compound, space group, case, theory, remark, result
unsupported 4-cation-layer slab model of the rutile (P42/mnm) TiO₂ (110) surface, -, "1 × (one O → 2 Cl) per face, 2×1 cell, 38 Å²", r2SCAN+rVV10, not checked against measurements, average cation Bader charge in cation layer 1 from the surface (averaged over both surfaces) 2.30 e; average cation Bader charge in cation layer 2 from the surface (averaged over both surfaces) 2.35 e
"H_i defect in amorphous In-Si oxide, cation ratio In:Si = 5:1", -, "sample #2, 155 atoms", r2SCAN, a learned potential made the glass; not checked against measurements; the RPA puts such levels lower in energy, "E_CBM − ε(+1/-1) for the lowest-energy site at each q (hydride only at q = -1) -1.03 eV; depth of the thermodynamic transition level ε(+1/-1) below the CBM, using the most stable site for each charge -0.66 eV"
gaseous PbH, -, name: lead monohydride, binary-encounter-Bethe (BEB) theory on G0W0 levels//ωB97X-D3(BJ), "this method missed its lab check; too low, as an outer core shell is left out", maximum of the total ionization cross section σ_ion(E) for electron collisions 6.04 Å²
clean Ta(110), -, "ordered monolayer of the carboxylic acid C13H10O2 (R-COOH → RCOO* + ½ H2, R = biphenyl-4-yl), 4.35 molecules per square nanometre, with 2 in the computational cell", r2SCAN+rVV10 on rev-vdW-DF2 geometries, not checked against measurements, work function of the bare surface 5.00 eV
alpha-TeO₂, "P4₁2₁2, No. 92", "Gd_Te center, μ_i = μ_i(pure element) for every species", r2SCAN with HSE06 band edges, not converged with the cell's size; the guest's 4f shell is frozen; not checked against measurements, formation energy with the Fermi level at midgap -6.90 eV; thermodynamically stable charge state at E_F = E_VBM + E_g/2 -1 e
amorphous As2Se3, -, "reaction As-Se + HF → As-F + H-Se of one molecule with one As-Se bond, lowest found in a search over such bonds", PBE0-D3(BJ) on r2SCAN+rVV10 geometries, "barely checked against measurements; a learned potential made the glass; probably about 0.2 eV too low, to judge by coupled cluster on molecules", E(TS) − E(free molecule) − E(empty glass) 0.68 eV
otherwise H-covered Ge(001)-2×1, -, "reaction SiH2Cl2(g) → SiH2Cl* + Cl* (dissociative adsorption; SiH2Cl goes to the Ge atom and Cl to the B atom) at the two atoms of one dimer (bare Ge and bare B), 2.56 nm² cell", rev-vdW-DF2//r2SCAN+rVV10, not checked against measurements, adsorption energy before reaction (negative if bound) -0.34 eV
monoclinic HfO₂, "P2₁/c, No. 14", "La_Hf-Cuᵢ complex, charge state +1, total spin 1/2, approximate point group C1", r2SCAN on HSE06 geometries, -, N↑ − N↓ summed over all Cu atoms 0.56 electrons; N↑ − N↓ summed over all Hf atoms -0.01 electrons; N↑ − N↓ summed over all La atoms 0.00 electrons; N↑ − N↓ summed over all O atoms 0.45 electrons
NbP, "I4₁md, No. 109", "substrate-free layer, 1.09 nm thick, parallel to the (112) plane, 10 atomic layers thick, inequivalent surfaces, Nb-terminated top covered by an ordered hydrogen overlayer at 3.4 atoms nm⁻²", r2SCAN, "magnetic here, unlike the bulk, perhaps spuriously; functionals differ widely on its moments", DOS at E_F per conductor atom 0.434 states/(eV atom)
gaseous La(NH2)(OiPr)2⁺, -, "doublet, cation of: amidodiisopropoxolanthanum", ωB97X-D3(BJ), -, La partial atomic charge (Hirshfeld) 1.15 e; net Hirshfeld charge on the amido (NH2) group 0.25 e; Hirshfeld charge on each isopropoxo ligand -0.20 e; Hirshfeld spin population on the La atom 0.02; Hirshfeld spin population on the NH2 ligand 0.95; Hirshfeld spin population on each isopropoxo ligand 0.02
zinc-blende ZnSe, F-43m, "vacancy of Zn, net spin 1 μB at charge -1 and 0 μB at charge -2", DD-r2SCAN, "such barriers missed their lab check, and real ones can be far lower", "classical electron-capture energy barrier from the crossing of the configuration-coordinate curves, initial charge -1 1.58 eV"
theta-Al₂O₃, -, "Ga_Al-N_O complex, charge 0, spin 1/2, on the Al site with 4 O at a mean 1.77 Å and the O site with 3 Al at a mean 1.79 Å, about C1 symmetry, nucleus: Al with 3 O at 1.75 to 1.79 Å and 1 N at 1.82 Å, 1.82 Å from the atom with the most spin", HSE06, the isotropic part lacks core polarization, ²⁷Al principal hyperfine constant A_ii (smallest in magnitude) -32.6 MHz; intermediate-magnitude principal value of the ²⁷Al hyperfine tensor -33.7 MHz; largest-magnitude principal component of A(²⁷Al) -35.6 MHz
the reaction Pt(CH3)3(Cp)* + H* → Pt(CH3)2(Cp)* + CH4* on Pt(111), -, -, rev-vdW-DF2, -, "d_TS(Pt-C), breaking bond 2.24 Å; transition-state C–H distance for the bond being formed 1.65 Å; ν‡ (magnitude of the imaginary frequency, fixed slab) 679 1/cm; net adsorbate charge at the transition state from Bader analysis 0.38 e; ZPE correction to the forward barrier 0.04 eV"
V_O near an interface of HfO₂/SiO₂/Si(110), -, "Si(110)/a-SiO₂ interface 1, upper Si face, 0.2 Å inside the SiO₂, site with 2 nearest-neighbor Si", HSE06, one site in one model; a metastable level; not converged with the cell's size; this method missed its lab check, "vertical transition level relative to the Si valence band maximum, q = +2 → +1 0.42 eV; E_rel (q: +2 → +1, after the vertical transition) 0.22 eV; vertical transition level relative to the Si valence band maximum, q = +1 → +2 -0.08 eV; E_rel (q: +1 → +2, after the vertical transition) 0.28 eV; mass-weighted structural difference between the equilibrium geometries in charge states +2 and +1 2.7 amu^½ Å"
reaction AlH2(EtCp)* → AlH2* + (EtCp)* on Al/Ru-terminated RuAl(110), -, -, rev-vdW-DF2, "this method missed its lab check; an adsorbate's ring lies on the surface, and has nearly left its metal; close to its periodic image, so may depend on the cell's size; the barrier may be too low, as DFT didn't follow the whole path", activation energy from the adsorbed reactant 1.26 eV
"(NH₂ + H)/Si(100)-(2×1) (one pair per dimer, all NH₂ on one side of the row)", -, "Si atom (in SiH3; bonded to 3 H, and to Si of the surface) of reacted Si2H6 (split into H5NSi (with NH2 from the slab, with no bond to the surface) and SiH3 (on Si)), coverage = 0.85/nm2", r2SCAN ΔSCF on r2SCAN+rVV10 geometries, not checked against measurements; other products may be lower, Si 2p3/2 binding energy shift relative to Si bonded to 3 H and Si in gas-phase Si₂H₆ -2.34 eV; initial-state contribution to the Si 2p3/2 core-level shift relative to Si bonded to 3 H and Si in gas-phase Si₂H₆ -0.34 eV; Si 2p3/2 final-state shift vs. Si with 3 H and one Si as nearest neighbors in Si₂H₆ vapor -2.00 eV